1. MoO<sub>2</sub>Cl<sub>2</sub>/NiO(100) adsorption system with a bare substrate, molecular adsorption, coverage 0.73 nm⁻²: r2SCAN+rVV10 (remark: no Hubbard U) shortest interfacial Cl-Ni bond, adsorbate Cl to substrate Ni 2.37 Å, shortest interfacial O-Ni bond, adsorbate O to substrate Ni 2.03 Å, shortest interfacial Mo-O bond, adsorbate Mo to substrate O 2.00 Å, largest change in d(Mo–Cl) from the free to the adsorbed molecule 0.215 Å, largest change in d(Mo–O) from the free to the adsorbed molecule 0.057 Å